DFT results

Compound & System & Method & Remark & Total net spin on nitrogen atoms [electrons] & Total net spin on oxygen atoms [electrons] & Total net spin on yttrium atoms [electrons] & Total net spin on zirconium atoms [electrons] \\
\hline
m-zirconium(IV) oxide & Y dopant on a Zr site adjacent to a N dopant on an O site, defect charge -1, S = 1/2, O position (4 × Zr, d_avg = 2.21 Å), ~C1 point symmetry & HSE06 & this charge is never the stable one & 0.82 & 0.16 & 0.03 & -0.02 \\